{"formula": "zinc-blende GaSb", "sg": "F-43m", "case": "(110) surface", "observed": "ionisation energy 4.76 eV (single crystal, (110) face, photoelectric threshold), electron affinity 4.06 eV (single crystal, (110) face, photoelectric threshold minus gap)", "xc": "HSE06, as a correction to r2SCAN+rVV10", "ionisation energy calculated with HSE06 [eV]": 4.74, "HSE06 electron affinity of the most stable surface [eV]": 3.63}
{"formula": "titanium tantalum carbide (TiTaC2)", "sg": "R-3m", "case": "neutral C vacancy (VC)", "xc": "DFT-r2SCAN", "energy to create a vacancy of the most electronegative constituent [eV]": 0.73, "ΔM_tot per vacancy [μB]": 0.00}
{"formula": "NiZrTe", "sg": "P-3m1", "xc": "DFT-r2SCAN", "volume [Å³ per atom]": 23}
{"formula": "Ba4La8Zn3FeO20", "sg": "P-42m", "xc": "r2SCAN+U", "remark": "the magnetic order is undecided", "maximum local magnetic moment [μB]": 3.22, "spontaneous magnetization [T]": 0.08, "FM stabilisation energy against the most favourable competing order [meV per magnetic atom]": 0.0}
{"formula": "cubic Laves phase SrIr2", "case": "neutral Ir vacancy (VIr), Ir-rich", "xc": "DFT-r2SCAN", "formation energy [eV]": 1.3}
{"formula": "chromium titanium nitride (Cr2Ti2N5)", "sg": "C2/m", "xc": "DFT-r2SCAN", "shear elastic modulus [GPa]": 151, "elastic modulus [GPa]": 367}
{"formula": "lithium nickel cobalt oxide (Li2NiCoO4)", "sg": "P-1", "xc": "r2SCAN+U", "E_f [eV atom⁻¹]": -1.6}
{"formula": "scandium titanium tantalum carbide (Sc4TiTaC5)", "sg": "C2", "xc": "DFT-r2SCAN", "E_f [eV atom⁻¹]": -0.7}
{"formula": "Zr-Ti-Al compound Zr2Ti19Al39", "sg": "Pmm2", "case": "(010) face", "xc": "DFT-r2SCAN", "surface energy [J m⁻²]": 1.9}
{"formula": "Ta-Au compound Ta3Au2", "sg": "I4/mmm", "xc": "optB86b-vdW", "volumetric mass density [g/cc]": 17.77, "energy above the convex hull of competing phases [meV/atom]": -54, "DOS at the Fermi level [per eV per atom]": 0.67}
{"formula": "lithium cobalt germanide (LiCoGe2)", "sg": "Fm-3m", "xc": "DFT-r2SCAN", "E_f [eV atom⁻¹]": 0.0}
{"formula": "Ta-Ir-Ga compound Ta10Ir2Ga3", "sg": "Pnnm", "xc": "DFT-r2SCAN", "shear elastic modulus [GPa]": 110, "elastic modulus [GPa]": 282}
{"formula": "scandium iridium molybdenum oxide (ScIrMo6O16)", "sg": "Immm", "xc": "r2SCAN+U", "shear elastic modulus [GPa]": 95, "elastic modulus [GPa]": 251}
{"formula": "La-Ni-Bi compound La5NiBi2", "sg": "Pnma", "xc": "DFT-r2SCAN", "volume [Å³ per atom]": 32}
{"formula": "(100)-oriented Cr2VBO6 surface", "sg": "P-1", "xc": "DFT-r2SCAN", "surface energy [J m⁻²]": 1.6}
{"formula": "aluminum niobium nitride (AlNbN2)", "sg": "P63mc", "case": "(10-10) face", "xc": "DFT-r2SCAN", "surface energy [J m⁻²]": 2.2}
{"formula": "double perovskite Cs2LiLuCl6", "xc": "DD-RSH-CAM with spin-orbit coupling", "theoretical difference between the lowest direct and fundamental band gaps (E_dir − Eg) in DD-RSH-CAM [eV]": 0.00}
{"formula": "strontium indium oxide (Sr4InO5)", "sg": "I4", "case": "(130) face", "xc": "DFT-r2SCAN", "remark": "on (130), next to O and Sr", "dissociative chemisorption energy of H2 with fragments on neighbouring sites at the r²SCAN level [eV]": -0.28}
{"formula": "zinc(II) sulfide (ZnS)", "sg": "P42/mnm", "observed": "ZnS (phase not stated): cohesive energy 147 kcal/mol; ZnS (α, P63mc): density 3.98 g/cm³ (300 K)", "xc": "DFT-r2SCAN", "volumetric mass density [g/cc]": 3.93, "energy above the convex hull of competing phases [meV/atom]": 51, "cohesive energy per atom [eV atom⁻¹]": 3.14}
{"formula": "YCdAsSe", "sg": "P3m1", "case": "neutral Se vacancy (VSe)", "xc": "r2SCAN+rVV10", "ΔM_tot per vacancy [μB]": 0.00}
{"formula": "lanthanum yttriate (LaYO3)", "sg": "Ibca", "xc": "DFT-HSE06", "volume [Å³ per atom]": 16}
{"formula": "CsZr8Te9", "sg": "P-6m2", "xc": "DFT-r2SCAN", "volumetric mass density [g/cc]": 7.10, "cohesive energy per atom [eV atom⁻¹]": 4.74, "DOS at the Fermi level [per eV per atom]": 0.28}
{"formula": "Li17MnTiTa17O36", "sg": "Cm", "xc": "HSEsol", "E_f [eV atom⁻¹]": -2.5}
{"formula": "scandium cobalt phosphide (ScCo2P2)", "sg": "I4/mmm", "case": "H interstitial defect (H_i)", "xc": "DFT-r2SCAN", "binding energy of a single interstitial H atom [eV]": -1.05, "ΔV_rel(H_i) [Å^3]": 2.9, "Δμ_tot of the cell upon incorporation of a single H atom [μB]": 0.16}